According to HSE06-D3(BJ)//r2SCAN+rVV10 with a ωB97M-V cluster correction, the etch step (*O)3SiCl + HF(g) + HF(g) → (*O)2SiClF + *OH + HF(g) (HF breaking the Si-O back bond, with a second HF as the proton's relay) on (101)-oriented SiO2 in the alpha-cristobalite phase with 4.9 surface Cl atoms per nm² (in-plane cell area of 1.63 nm²) (remark: not checked against measurements; a better way to the gas may need less) has a desorption energy of the gas-phase product of 0.17 eV.
According to HSE06-D3(BJ)//r2SCAN+rVV10 with a ωB97M-V cluster correction, the etch step (*N)3Si(OH) + H2O(g) + H2O(g) → (*N)2Si(OH)2 + *NH + H2O(g) (H2O breaking the Si-N back bond, with a second H2O as the proton's relay) on (10-10) face of beta-Si3N4 carrying 4.5 NH2 and 4.5 NH groups per square nanometer (in-plane cell area of 1.32 nm²) (remark: not checked against measurements; a better way to the gas may need less) has a desorption energy of the gas-phase product of 0.31 eV.